Calculated properties

| Crystal | Case | Theory | Remark | ¹⁷O quadrupole coupling constant (C_Q) [MHz] |
|---|---|---|---|---|
| amorphous In-Ga-Zn oxide (In:Ga:Zn = 2:1:1) | O atom (bonded to 2 In and 2 Ga; 3.09 Å from the defect) at an O vacancy (charge 0; the missing O was bonded to 3 In and 1 Zn; nearest metals In at 1.8 Å, In at 2.0 Å, Zn at 2.1 Å, In at 2.6 Å and Ga at 3.3 Å) | LAK on r2SCAN geometries | such values missed their lab check; a learned potential made the glass | -3.10 |